DFT results

Within optB88-vdW, TiWCu intermetallic (space group I4mm) is found to have a formation enthalpy of 0.21 eV per atom.

Ca4AuCu intermetallic (space group I422) (-2% biaxial strain in the (001) plane) was studied in HSE, where its calculated VBM–CBM gap equals 0.00 eV.